Calculated properties

CH$_{2}$C(CH$_{2}$)NCHC* → CH$_{2}$C(CH$_{2}$)N* + CHC* over Ni-terminated δ-Ni$_{2}$Si (100) (b < a < c) was studied in harmonic transition-state theory on optB88-vdW//rev-vdW-DF2 (remark: the same calculation in rev-vdW-DF2 missed its lab check on barriers), where its log10 of the reverse rate constant in s⁻¹ at 300 °C, per site at unit coverages equals 2.2.

Within r²SCAN+rVV10, HCl adsorbed on Si(111), with one OH on each top Si atom (coverage 0.87 per nm², intact) (remark: partly dissociated, with a bond stretched by over 18%; an idealized termination; some Bader basins are ill defined) is found to have a net QTAIM charge of the adsorbate of -0.07 e.

Within ωB97M-V//ωB97X-D3(BJ), SiH$_{2}$I$_{2}$ + Al(CH$_{3}$)$_{3}$ → SiHI$_{2}$CH$_{3}$ + AlH(CH$_{3}$)$_{2}$ (gas-phase ligand exchange) (remark: not checked against measurements) is found to have an enthalpy of the singlet transition state relative to the separated reactants at 298 K of 63.7 kJ/mol.

Within LAK + Landauer transport, N at the Σ5(001) twist GB in fcc Cu (interstitial, 1.56 solute atoms per nm²) (remark: the same calculation in r2SCAN missed its lab check on pure metals' clean boundaries; may not be converged) is found to have an excess specific resistance relative to the clean boundary of 0.149 fΩ m², an area-normalized resistance of 0.305 fΩ m², a mean electron reflection probability of 25.2 % and a G/A (Landauer) of 0.8257 ×10¹⁵ S/m².

Within r²SCAN on HSE06 geometries, a Zn$_{Si}$ center in sinoite (disilicon dinitride oxide) (charge 0, spin 1, about C1 symmetry, nucleus: O with 2 Si at 1.61 to 1.63 Å, 2.66 Å from the atom with the most spin) (remark: in a test radical the isotropic part was over 25% off the all-electron value) is found to have an isotropic ¹⁷O hyperfine constant A$_{iso}$ of -6.62 MHz and an anisotropic part b of the ¹⁷O hyperfine interaction (A∥ = a$_{iso}$ + 2b) of -2.39 MHz.

Within harmonic transition-state theory on RPBE//rev-vdW-DF2, the elementary step Al(CH$_{3}$)$_{2}$BrCl* → Al(CH$_{3}$)BrCl* + CH$_{3}$* on Al-terminated γ-phase TiAl(110) (remark: a lower path, on which other bonds change too, may exist) is found to have a log10 of the forward rate constant in s⁻¹ at 200 °C of 1.9, a log10 of the forward rate constant in s⁻¹ at 300 °C of 3.8, a log10 of the forward rate constant in s⁻¹ at 400 °C of 5.1 and a log10 of the reverse rate constant in s⁻¹ at 300 °C, per site at unit coverages of 2.5.

*CCH$_{2}$CH$_{2}$C + *O → *CCH$_{2}$CHC + *OH on Ir(111) was studied in harmonic transition-state theory on optB88-vdW//rev-vdW-DF2 (remark: the same calculation in rev-vdW-DF2 missed its lab check on barriers), where its log10 of the forward rate coefficient in s⁻¹ per surface site at 200 °C, for unit coverages of the reactants equals -4.1, its log10 of the forward rate coefficient in s⁻¹ per surface site at 300 °C, for unit coverages of the reactants equals -1.1, its log10 of the forward rate coefficient in s⁻¹ per surface site at 400 °C, for unit coverages of the reactants equals 1.0 and its log10 of the reverse rate constant in s⁻¹ at 300 °C, per site at unit coverages equals 4.0.

Ba-substituted polar orthorhombic Hf$_{0.5}$Zr$_{0.5}$O$_{2}$ with Ba on 6.25% of cation sites and 3.12% of the O sites vacant to compensate it (stress-free, one quasi-random Hf15Zr15Ba2O62 cell) was studied in DFT-LDA (remark: not checked against measurements), where its lattice constant a equals 5.240 Å, its b-axis lattice constant equals 4.992 Å and its c equals 5.070 Å.

A Ge atom (bonded to 1 H at 1.54 Å, 1 O at 1.88 Å and 2 Ge at 2.41 Å; 0.9 Å into the Ge from the interface) in a stack of Al$_{2}$O$_{3}$ on (001) germanium was studied in r²SCAN ΔSCF on HSE06 geometries (remark: atoms' shifts narrowly missed their lab check; one small model of the interface), where its Ge 2p XPS peak shift towards higher binding energy from the average position inside the elemental germanium equals 0.82 eV.

C–O bond scission of adsorbed CO to C* and O* on W(110) was studied in rev-vdW-DF2, where its breaking C-O bond distance at the TS equals 1.88 Å, its absolute value of the transition-state imaginary frequency, frozen slab equals 475 cm-1, its q$_{ads}$(TS), net Bader charge equals -1.74 e and its ZPE correction to E$_{a}$,fwd equals -0.05 eV.

Within DFT (PBEsol), Hf$_{0.5}$Zr$_{0.5}$O$_{2}$:Al,F (P21/c monoclinic) with 12.5% cation-site Al and 6.25% anion-site F (stress-free, one quasi-random Hf14Zr14Al4O60F4 cell) (remark: not checked against measurements) is found to have a ⟨ε$_{∞}$⟩ of 4.80.

Within RPBE//rev-vdW-DF2, adsorbed RuO$_{3}$ on Al-terminated RuAl(100) (remark: the same calculation in rev-vdW-DF2 missed its lab check) is found to have a chemisorption or physisorption energy (negative if bound) of -5.32 eV and a formation energy with Ru(s), H$_{2}$O(g) and H$_{2}$(g) as reference states of 0.20 eV.

Within r2SCAN meta-GGA, t-phase HfO$_{2}$ (P42/nmc) with 9.38% Sr (cation-site basis) and 4.69% compensating O vacancies (O-site basis) (stress-free, one quasi-random Hf29Sr3O61 cell) (remark: the same calculation in r2SCAN+rVV10 missed its lab check; the polar phase is strongly distorted; the tetragonal cell is distorted, and is tetragonal only on average) is found to have an energy above the polar orthorhombic phase (Pca2_1) of -68.8 meV per formula unit.

the conversion of HCl + Si(OH)$_{3}$(OSiF(OH)$_{2}$) to SiFCl(OH)$_{2}$ + Si(OH)$_{4}$ in water (undissociated molecules at 1 mol/L in pure water, no explicit solvent) was studied in ωB97M-V/SMD//B3LYP-D4 (remark: checked against only a few measurements), where its G(products) − G(reactants) at 25 °C equals 18.6 kJ/mol and its ΔE$_{rxn}$ (electronic) equals 21.7 kJ/mol.

atomic nitrogen on Pt(111) (2.1 N atoms/nm², most stable site) was studied in rev-vdW-DF2, where its height h of N above the top atoms of the bare surface equals 1.10 Å, its distance from the nitrogen atom to its nearest platinum neighbor equals 1.95 Å and its partial charge on N from Bader analysis equals -0.55 e.

a free-standing θ-Al$_{2}$O$_{3}$(001) slab (C2/m) with 6 cation layers (indexed on a 11.8 × 2.9 × 5.6 Å cell, 2×1 cell, with 1 × (O replaced by 2 Cl) on each face per 34 Å² cell) was studied in r²SCAN+rVV10 (remark: the same calculation in HSE06 missed its lab check; the k-mesh can miss a band edge), where its ionization energy (IE) from the bulk VBM to the mean vacuum level of the two faces equals 8.58 eV.

Within r²SCAN with half a core hole, an O atom (neighbours Ga at 1.89 Å (which has 5 O), Ga at 2.04 Å (5 O), Zn at 2.10 Å (4 O), In at 2.23 Å (6 O)) in amorphous InGaZnO$_{4}$ generated with a cooling rate of 3 K/ps (defect-free, quenched sample 3, 1 eV broadening, energy scale calibrated to ZnO's measured peak) (remark: not checked against measurements; a learned potential made the glass) is found to have a X-ray absorption cross-section σ at O K-edge peak 1 of 3 of 1.21 Mb, a maximum cross-section σ$_{max}$ of O K-edge absorption peak 2 of 3 of 1.03 Mb and a photoabsorption cross-section σ at the 3rd of 3 O K-edge peaks of 0.80 Mb.

MnCp2 adsorbed on α-cristobalite SiO2(101) with 4.9 single silanols per nm² (coverage 0.61 per nm², intact) was studied in r²SCAN+rVV10 (remark: this method missed its lab check), where its E$_{slab}$+ads − E$_{slab}$ − E$_{ads}$,free equals -0.86 eV.

Within DFT-LDA, P42/nmc-phase ZrO$_{2}$ whose cation sites are 12.5% Sc and whose anion sites are 6.25% F (stress-free, one quasi-random Zr28Sc4O60F4 cell) (remark: the same calculation in r2SCAN+rVV10 missed its lab check) is found to have an energy above the polar orthorhombic phase (Pca2_1) of 20.2 meV per formula unit.

Sr-substituted polar orthorhombic Hf$_{0.5}$Zr$_{0.5}$O$_{2}$ with Sr on 3.12% of cation sites and 1.56% of the O sites vacant to compensate it (stress-free, one quasi-random Zr16Hf15SrO63 cell, lowest unconstrained path found for polarization reversal in 32 formula units) was studied in HSE06 on r²SCAN+rVV10 geometries (remark: not checked against measurements), where its energy barrier to polarisation reversal, ΔE$_{b}$ equals 41.9 meV per formula unit.

Within scalar-relativistic CCSD(T), an isolated system of one neutral calcium atom and one neutral zinc atom (lowest electronic state found, spin-unrestricted) (remark: less sure, as one determinant describes the pair poorly; unlike r2SCAN's) is found to have a 2M_S at R = 0.3 Å of 0.00.

Within transition-state theory with Eckart tunneling on PBE0-D3(BJ)//ωB97X-D3(BJ), the gas-phase oxidative addition Rh(acac) + CH3OH → RhH(CH3O)(acac) (acac: acetylacetonate) (remark: the same calculation in ωB97M-V missed its lab check on rates; a ground state's spin is unsure; needs a change of spin, so may be far slower; may be far slower at low pressure) is found to have a log10(k$_{∞}$/cm³ molecule⁻¹ s⁻¹) at 100 °C on the singlet surface of -13.2, a log10(k$_{∞}$/cm³ molecule⁻¹ s⁻¹) at 200 °C on the singlet surface of -13.7, a log10(k$_{∞}$/cm³ molecule⁻¹ s⁻¹) at 300 °C on the singlet surface of -14.0 and a log10(k$_{∞}$/cm³ molecule⁻¹ s⁻¹) at 400 °C on the singlet surface of -14.1.

An Al atom (in CH3AlCl; bonded to C and Cl, and to 3 Ru of the surface) of reacted AlMeCl2 (split into CH3AlCl (on Ru) and Cl (on Ru)) on adsorbate-free Ru(0001) (coverage 0.99 per nm²) was studied in r²SCAN+rVV10 (remark: other products may be lower), where its r(Al-C) equals 1.95 Å, its r(Al-Cl) equals 2.31 Å, its minimum adsorbate–substrate bond length d(Al–Ru) equals 2.54 Å, its longest adsorbate–surface Al–Ru bond equals 2.88 Å and its height h above the top non-H atom of the adsorbate-free slab equals 2.1 Å.

A surface O atom (bonded to 2 H and 2 La; donating an H bond to O, donating an H bond to S; 0.1 Å above the adsorbate-free surface's top heavy atom) beside reacted EtSH (split into C2H5S (on La) and H (on O)) on hydroxylated hexagonal La$_{2}$O$_{3}$(0001) with a surface OH concentration of 10.0 × 10¹⁴ cm⁻² (coverage 0.83 per nm²) was studied in r²SCAN+rVV10 (remark: one of several forms of this termination; the surface is metastable, as it has a lower form; other products may be lower), where its smallest bond length d(O–H) equals 1.00 Å, its max. O-H bond distance equals 1.01 Å, its smallest bond length d(O–La) equals 2.58 Å, its max. O-La bond distance equals 2.82 Å, its donated H-bond length (H···O) equals 1.60 Å and its donated H-bond length (H···S) equals 2.09 Å.

Within rev-vdW-DF2, the reaction Ta(NH)Cl* → TaCl* + NH* on N-terminated ε-TaN(10-11) (remark: this method puts whole depositions too far uphill) is found to have a Δ$_{r}$E for separately adsorbed species of 0.28 eV.

zinc blende AlN with Zn on 2.08% of the cation sites and O on 2.08% of the anion sites (stress-free, one quasi-random Al47ZnN47O cell) was studied in r²SCAN+rVV10, where its effective coordination number of O equals 3.4 and its mean bond length around O equals 1.897 Å.

a substrate-free HfO$_{2}$ film 2 cation layers thick, cut parallel to the (001) plane of the monoclinic P21/c crystal (bare) was studied in LDA on r²SCAN+rVV10 geometries (remark: not checked against measurements; it may have no barrier to the lower form; only metastable), where its surface formation energy (mean of both faces) equals 2.17 J/m2, its ΔE vs. bulk monoclinic (P21/c) equals 1783.8 meV per cation and its magnitude of the vacuum-level offset between the two faces equals 0.05 eV.

the aqueous cleavage of the Hf-N bond of Hf(NH2)3-NHHf(NH2)3 (a cluster model of a nitrogen-rich nitride of Hf) by H2O2 (keeping its O-O bond) (3 further explicit waters, etchant at 1 mol/L, an alternative to the lowest path found, a path on which the metal first binds the new group) was studied in LC-ωPBE-D3(BJ)/SMD//B3LYP-D4 (remark: this method missed its lab check; the metal has fewer neighbors than in many solids, so may react far more easily than its film; the metal may hold too few waters; ωB97M-V's barriers on metals are below measured ones; forms with a further bridge, which can be much lower, were left out), where its maximum Gibbs energy rise from the reactants or any minimum to a later transition state at 25 °C equals 60.8 kJ/mol.

Within HSE06 hybrid DFT, an O vacancy in amorphous Ga-Zn oxide (Ga:Zn = 2:1) (mean over 12 sites with 2 Ga + 1 Zn around the O site) (remark: a learned potential made the glass; not checked against measurements; in r2SCAN it would probably ionise first at most sites; a larger cell would probably lower r2SCAN's barrier at some sites) is found to have an E$_{m}$,min for one vacancy hop, q = 0 of 2.08 eV.

Bi substituting for As at an intrinsic stacking fault (ISF) on (111) in cubic indium arsenide (InAs) (F$\bar{4}$3m) (charge 0) was studied in HSE06 on r²SCAN geometries (VASP) (remark: not checked against measurements), where its E$_{seg}$ at the site nearest the fault plane, negative for binding equals -0.005 eV.

Within HSE06 ΔSCF on r²SCAN+rVV10 geometries, a Cl atom (bonded to Al; accepting 2 H bonds from O) of intact adsorbed AlMe2Cl on hydroxyl-terminated MgO(111) with 13.1 bridging OH groups per square nanometer (coverage 1.09 per nm²) (remark: not checked against measurements) is found to have a core-level Cl 2p3/2 binding-energy shift (relative to Cl bonded to Al in gaseous AlMe2Cl) of -3.60 eV.

Within transition-state theory on rev-vdW-DF2//r²SCAN+rVV10, HfCl4 adsorbed on a full inhibitor layer of acetic acid (bound by AcOH + NH2* → C2H3O2* + NH3; 4.3 per nm²) on amorphous Si$_{3}$N$_{4}$ film surface with NH$_{2}$ and NH site densities of 4.3 and 4.3 nm⁻², respectively (1.16 nm² cell, gas at 10 Pa) (remark: not checked against measurements; one patch of a glass that a learned potential made; the slab has a lower form; with estimated vibrations) is found to have a base-10 logarithm of the equilibrium fractional coverage of the intact adsorbate at 250 °C, without reactions of 0.0.